DFT results

Ba4Pd (space group P2/m) by r²SCAN+rVV10 -> logarithmic volume derivative of the magnetic moment -0.52, K 10.2 GPa
CeNpO6Tl2 (space group Fm-3m) by HSE06 -> calculated E_gap 2.53 eV